First-principles data

Within r²SCAN+rVV10, Ca3PdGe3 [C2/m] is found to have a heat of formation of -0.81 eV per atom.
Within r²SCAN+U, F4FeRb [P4/mmm] is found to have a heat of formation of -2.82 eV per atom.
MnRh2Se4 [C2/m] was studied in r²SCAN+rVV10, where its heat of formation equals -0.61 eV per atom.
MoO32Si7Sr16 [P1] was studied in PBEsol, where its heat of formation equals -3.02 eV per atom.
Nb3TeBr3Cl4 [P3m1] was studied in r²SCAN+rVV10, where its heat of formation equals -1.33 eV per atom.
Ni9ScU2 [R3m] (nonmagnetic calculation) was studied in r²SCAN, where its heat of formation equals -0.24 eV per atom.
GaPS2Se2 [P2_1/c] was studied in r²SCAN+rVV10, where its heat of formation equals -0.42 eV per atom.
Within r²SCAN+rVV10, Ag2Se4SiSr [I222] is found to have a heat of formation of -0.86 eV per atom.
Al2B2Fe [P4/mbm] was studied in r²SCAN, where its heat of formation equals -0.14 eV per atom.
Within r²SCAN, CaNi2P2 [I4/mmm] is found to have a heat of formation of -0.93 eV per atom.
Within r²SCAN+rVV10, AuGa5Te8 [P-42m] is found to have a heat of formation of -0.34 eV per atom.
O4SrY2 [Fd-3m] (nonmagnetic calculation) was studied in r²SCAN+rVV10, where its heat of formation equals -3.65 eV per atom.
Within r²SCAN, O2SrTl [Cmmm] is found to have a heat of formation of -1.87 eV per atom.
A15 Nb3Te was studied in PBEsol, where its heat of formation equals -0.24 eV per atom.
Within r²SCAN, CdPd2Si [P2_1] is found to have a heat of formation of -0.45 eV per atom.
CNiTi3 [Cmcm] was studied in r²SCAN, where its heat of formation equals -0.60 eV per atom.
Within r²SCAN, Fe2Zn3 [I4/mmm] is found to have a heat of formation of 0.02 eV per atom.
Within r²SCAN+rVV10, Na2PdS2 [Cmc21] is found to have a heat of formation of -1.00 eV per atom.
Within r²SCAN+rVV10, O8P2SrTi [C2/c] is found to have a heat of formation of -3.00 eV per atom.
As2NdPd2 [I4/mmm] was studied in r²SCAN, where its heat of formation equals -0.94 eV per atom.
Within r²SCAN+U, rutile CrO2 [P42/mnm] is found to have a heat of formation of -2.08 eV per atom. In the lab, CrO2 (P42/mnm) shows a formation enthalpy of -598 kJ/mol (298 K).
Within r²SCAN, TbAuGa2 [Cmcm] is found to have a heat of formation of -0.74 eV per atom.
Within r²SCAN+rVV10, BaGaGe [P6_3/mmc] is found to have a heat of formation of -0.67 eV per atom.
Within r²SCAN, VRh [Cmmm] is found to have a heat of formation of -0.45 eV per atom.